compound & case & theory & remark & 7th largest harmonic wavenumber of the guest species with the host immobilized [cm-1] & 8th largest harmonic wavenumber of the guest species with the host immobilized [cm-1] & 9th largest harmonic wavenumber of the guest species with the host immobilized [cm-1] \\
\hline
organosilica glass (SiCOH) with Si:CH3 = 3:2 (model composition Si27C18O45H54) & one H2O molecule, most favorable site in one cell, center to nearest glass atom 1.96 Å before insertion, shortest contact after insertion 2.15 Å for H–O, no thermal motion & r2SCAN+rVV10 & the glass is a bond-switching model & 160 & 100 & 80 \\